First-principles data

According to r2SCAN meta-GGA, YNbO4 (yttrium orthoniobate) (space group I41/amd, #141) has an electron effective mass m* of 1.03 mₑ.